DFT results

## beta-Ga2O3 [C2/m], Ca on Ga's site next to Fe on Ga's site, charge -1, spin 5/2, on the Ga site with 6 O at a mean 2.00 Å and the Ga site with 6 O at a mean 2.00 Å, about C1 symmetry, nucleus: O with 2 Ga at 1.83 to 1.97 Å, 1 Fe at 2.07 Å and 1 Ca at 2.31 Å, 2.07 Å from the atom with the most spin
DFT-HSE06 results
oxygen-17 hyperfine interaction tensor eigenvalue closest to zero: -8.43 MHz
¹⁷O A-tensor eigenvalue of intermediate magnitude: -9.71 MHz
¹⁷O HFC principal value Aii (greatest in magnitude): -16.2 MHz
core correction A1c to the ¹⁷O Fermi-contact hyperfine coupling: 2.20 MHz

## monoclinic HfO₂ [P2₁/c], Nb_Hf–Sr_Hf pair, charge 0, spin 1/2, about C1 symmetry, nucleus: O with 2 Hf at 2.03 to 2.09 Å, 1 O at 2.08 Å and 1 Sr at 2.37 Å, with the most spin
DFT-HSE06 results
remark: this charge is never the stable one
oxygen-17 hyperfine interaction tensor eigenvalue closest to zero: 33.4 MHz
¹⁷O A-tensor eigenvalue of intermediate magnitude: 35.2 MHz
¹⁷O HFC principal value Aii (greatest in magnitude): -232 MHz
core correction A1c to the ¹⁷O Fermi-contact hyperfine coupling: 76.4 MHz

## alpha-Al₂O₃, Zn_Al–Zr_Al pair, charge -1, spin 1/2, about C1 symmetry, nucleus: O with 2 Al at 1.78 to 1.88 Å, 1 Zn at 1.95 Å and 1 Zr at 2.14 Å, 2.14 Å from the atom with the most spin
DFT-HSE06 results
oxygen-17 hyperfine interaction tensor eigenvalue closest to zero: -3.91 MHz
¹⁷O A-tensor eigenvalue of intermediate magnitude: -4.05 MHz
¹⁷O HFC principal value Aii (greatest in magnitude): -14.7 MHz
core correction A1c to the ¹⁷O Fermi-contact hyperfine coupling: 1.55 MHz

## monoclinic ZrO₂, Ag_Zr, charge -2, spin 1/2, about C1 symmetry, nucleus: O with 3 Zr at 2.09 to 2.22 Å and 1 Ag at 2.12 Å, 2.12 Å from the atom with the most spin
DFT-HSE06 results
oxygen-17 hyperfine interaction tensor eigenvalue closest to zero: -26.7 MHz
¹⁷O A-tensor eigenvalue of intermediate magnitude: -26.9 MHz
¹⁷O HFC principal value Aii (greatest in magnitude): -68.2 MHz
core correction A1c to the ¹⁷O Fermi-contact hyperfine coupling: 11.1 MHz